First-principles data

Q: What does MACE-MPA-0 (machine-learned potential) give for Ti2AlN MAX phase (+2% uniaxial strain along [1-100])?
A: The strain energy per atom is 4.246 meV atom⁻¹ and the uniaxial stress (+ tensile, − compressive) is 5.107 GPa.

Task: estimate the WC result for L12-ordered Au3Cu (-4.5% uniaxial strain along [111], other dimensions held).
Answer: strain energy per atom 26.91 meV atom⁻¹ and uniaxial stress (+ tensile, − compressive) -13.08 GPa

Q: What does PBEsol give for ordered Zn2Se0.5S0.5Po (I-4) (+3% uniaxial strain along [110], other dimensions held)?
A: The strain energy per atom is 6.154 meV atom⁻¹ and the uniaxial stress (+ tensile, − compressive) is 2.530 GPa.

Q: What does PBEsol give for Bi2Se3 (P21/m) (-1.5% biaxial strain in the (100) plane)?
A: The strain energy per atom is 2.658 meV atom⁻¹ and the average in-plane normal stress (+ tensile, − compressive) is -0.945 GPa.

Task: estimate the r²SCAN result for Pb1 Si5 (C2/m) (+2.4% biaxial strain in the (001) plane).
Answer: strain energy per atom 13.98 meV atom⁻¹ and average in-plane normal stress (+ tensile, − compressive) 3.942 GPa

Task: estimate the r²SCAN result for rhombohedral tetraaluminium tricarbide (+1.2% uniaxial strain along [11-20]).
Answer: strain energy per atom 1.496 meV atom⁻¹ and uniaxial stress (+ tensile, − compressive) 3.529 GPa

Q: What does PET-MAD-S 1.6 (machine-learned potential) give for ordered Ac2Se1.5S0.5Te (Cm) (+1% uniaxial strain along [010], other dimensions held)?
A: The strain energy per atom is 0.908 meV atom⁻¹ and the uniaxial stress (+ tensile, − compressive) is 0.654 GPa.

Task: estimate the SevenNet-0 (machine-learned potential) result for PtTe2 (P-3m1) (-1.6% biaxial strain in the (0001) plane).
Answer: strain energy per atom 1.527 meV atom⁻¹ and average in-plane normal stress (+ tensile, − compressive) -0.224 GPa

Q: What does GFN1-xTB (tight binding) give for As1 Ga3 P2 (I-4m2) (-2% biaxial strain in the (001) plane)?
A: The strain energy per atom is 5.990 meV atom⁻¹ and the average in-plane normal stress (+ tensile, − compressive) is -2.145 GPa.

Q: What does SevenNet-0 (machine-learned potential) give for In3GaP2Sb2 (R3m) (+3.6% biaxial strain in the (0001) plane, other dimensions held)?
A: The strain energy per atom is 20.08 meV atom⁻¹ and the average in-plane normal stress (+ tensile, − compressive) is 2.766 GPa.

Q: What does SevenNet-l3i5 (machine-learned potential) give for LiSi2P3 (Imm2) (+1.5% shear strain between [001] and [100])?
A: The strain energy per atom is 0.500 meV atom⁻¹ and the τ_shear is 0.556 GPa.

Task: estimate the PBEsol result for C1 N4 Si2 (Aea2) (+0.5% biaxial strain in the (001) plane).
Answer: strain energy per atom 0.864 meV atom⁻¹ and average in-plane normal stress (+ tensile, − compressive) 2.067 GPa